Computed values

Crystal & Symmetry & Case & experiment & Functional & Result \\
\hline
Pd3Au3Zn2Al4 intermetallic & P-3m1 & (01-13)-oriented surface & - & DFT (r2SCAN) & surface formation energy 1.13 J/m2 \\
zirconium nitride Zr3N4 & Fd-3m & - & Zr3N4 (cubic (c-Zr3N4), I-43d): density = 7.15 g/cm³ & DFT (r2SCAN) & calculated density 5.73 g/cm³; energy above the convex hull of competing phases 43 meV/atom; E_coh 6.93 eV/atom \\